With r²SCAN, we obtain for HfNbMn2 (space group I4/mmm) (remark: metallic, and in good metals electrons carry most of the heat) a Pugh's ratio B/G of 1.67, a vl of 4.75 km s⁻¹, a transverse elastic wave velocity vt of 2.74 km s⁻¹, a Debye sound velocity vD of 3.05 km s⁻¹, a Debye temperature TD of 353 K and a minimal lattice thermal conductivity (k_min) of 0.86 W/mK.